| formula | space group | method | result |
|---|---|---|---|
| AgYSrTeSe<sub>2</sub> | Cmcm, no. 63 | r2SCAN+rVV10 | mean Bader charge (Ag) 0.00 e; mean Bader charge (Sr) 1.52 e; mean Bader charge (Y) 1.93 e; mean Bader charge (Te) -1.02 e; mean Bader charge (Se) -1.22 e |
| HoSF | P4/nmm | r2SCAN meta-GGA | mean Bader charge (Ho) 2.11 e; mean Bader charge (S) -1.28 e; mean Bader charge (F) -0.84 e |
| Sn<sub>2</sub>Pt<sub>2</sub>Mg | Pmmn, no. 59 | r2SCAN meta-GGA | mean Bader charge (Mg) 1.63 e; mean Bader charge (Pt) -1.45 e; mean Bader charge (Sn) 0.64 e |
| Ni5CuGe3 | P63/mcm | r2SCAN meta-GGA | mean Bader charge (Ni) -0.09 e; mean Bader charge (Cu) 0.10 e; mean Bader charge (Ge) 0.12 e |
| TaScYb<sub>2</sub>O<sub>6</sub> | P2<sub>1</sub>/c, no. 14 | r2SCAN meta-GGA | mean Bader charge (Yb) 1.72 e; mean Bader charge (Sc) 2.05 e; mean Bader charge (Ta) 2.86 e; mean Bader charge (O) -1.39 e |
| Pd<sub>2</sub>OF<sub>2</sub> | I4<sub>1</sub>/amd, no. 141 | r2SCAN meta-GGA | mean Bader charge (Pd) 1.04 e; mean Bader charge (O) -0.88 e; mean Bader charge (F) -0.61 e |
| La<sub>6</sub>Ge<sub>2</sub>AsS<sub>3</sub> | C2/m, no. 12 | r2SCAN+rVV10 | mean Bader charge (La) 1.62 e; mean Bader charge (Ge) -1.83 e; mean Bader charge (As) -1.72 e; mean Bader charge (S) -1.45 e |
| Ni4Pd | Immm | r2SCAN meta-GGA | mean Bader charge (Ni) 0.08 e; mean Bader charge (Pd) -0.32 e |
| gallium oxychloride | Pmmn, no. 59 | r2SCAN+rVV10 | mean Bader charge (Ga) 1.91 e; mean Bader charge (O) -1.32 e; mean Bader charge (Cl) -0.59 e |
| CoLaGeSi<sub>2</sub> | I4mm, no. 107 | r2SCAN meta-GGA | mean Bader charge (La) 1.49 e; mean Bader charge (Co) -0.77 e; mean Bader charge (Ge) -0.64 e; mean Bader charge (Si) -0.04 e |
| GaAg<sub>2</sub>GeS<sub>4</sub> | I-4, no. 82 | r2SCAN meta-GGA | mean Bader charge (Ag) 0.44 e; mean Bader charge (Ga) 1.31 e; mean Bader charge (Ge) 1.07 e; mean Bader charge (S) -0.82 e |
| Al<sub>6</sub>TaHf | P4/mmm, no. 123 | r2SCAN meta-GGA | mean Bader charge (Hf) 0.68 e; mean Bader charge (Ta) -1.01 e; mean Bader charge (Al) 0.05 e |
| Mn3SnCl8 | R-3m | r2SCAN+U+rVV10 | mean Bader charge (Mn) 1.45 e; mean Bader charge (Sn) 1.33 e; mean Bader charge (Cl) -0.71 e |
| V<sub>3</sub>MgRb<sub>2</sub>F<sub>12</sub> | C2/m, no. 12 | r2SCAN+U | mean Bader charge (Rb) 0.94 e; mean Bader charge (Mg) 1.80 e; mean Bader charge (V) 1.98 e; mean Bader charge (F) -0.80 e |
| BiAg<sub>2</sub>Te<sub>3</sub> | Cmcm, no. 63 | r2SCAN+rVV10 | mean Bader charge (Ag) 0.22 e; mean Bader charge (Bi) 0.72 e; mean Bader charge (Te) -0.39 e |
| KH<sub>2</sub>C<sub>10</sub>O<sub>8</sub>S<sub>4</sub> | P-1, no. 2 | r2SCAN meta-GGA | mean Bader charge (K) 0.91 e; mean Bader charge (H) 0.66 e; mean Bader charge (C) 0.59 e; mean Bader charge (O) -1.24 e; mean Bader charge (S) 0.46 e |